m-HfO₂, substitutional Pd on the Hf site, net spin moment: 0 μB for charge 0, 1 μB for charge -1 by DD-r²SCAN (remark: such barriers missed their lab check, and real ones can be far lower) -> Marcus barrier height for electron trapping at the defect with charge 0 1.45 eV